TaNb3Ru (Cm) / MACE-MPA-0 (machine-learned potential) / energy of mixing ΔE_mix (reference states: Nb4Ru and Ta4Ru, both in space group R-3m) 19.22 meV per atom